Simulation summary

When BaLaZnIn3 (P3m1) is calculated with HSE06 hybrid DFT, the computed E_gap is 0.00 eV.

We ran optB88-vdW on CrMoNi8 (P4/m) and found that its ΔE_f is -0.05 eV per atom.

We ran DFT (PBEsol) on PbMg4Te2SSe2 (Cm) and found that its D_calc is 5.302 g/cm^3, its average nearest-neighbor distance ⟨d_NN⟩ is 2.759 Å, its unit-cell parameter a is 13.47 Å, its b is 4.038 Å, its c is 9.927 Å and its β (conventional cell) is 119.6 °.

We ran PET-OMAD-S (machine-learned potential) on Ca4PbTeSe4 (I4/m) (remark: without LO-TO splitting) and found that its highest Γ-point phonon frequency is 197 cm⁻¹.

When HfMo3Se2Te6 (P3m1) is calculated with r²SCAN+rVV10, the lowest zone-centre optic mode frequency (negative when imaginary) is 13.57 cm⁻¹.

We ran r2SCAN meta-GGA on CsSiS3 (P-1) (remark: without LO-TO splitting) and found that its highest Γ-point phonon frequency is 559 cm⁻¹.

We ran HSE06 hybrid DFT on CrTiSi2C4 (P3m1) and found that its highest spin moment of any atom is 2.067 μ_B.

We ran r2SCAN meta-GGA on Nb3Cu (Cmmm) and found that its density of states N(E) averaged over approximately E_F ± 0.2 eV is 0.762 states/eV per atom, its Fermi velocity averaged over the Fermi surface is 4.447 10⁵ m/s, its G_H is 48.30 GPa, its Young's modulus (Voigt–Reuss–Hill average) is 132.3 GPa, its Poisson's ratio ν_H in the Hill approximation is 0.370 and its speed of sound (longitudinal, polycrystalline) is 5.208 km s⁻¹.